Calculated properties

compound; symmetry; theory; volume [Å³/atom]
Ba2Pd3PtSn4; P-4m2; r²SCAN; 24.5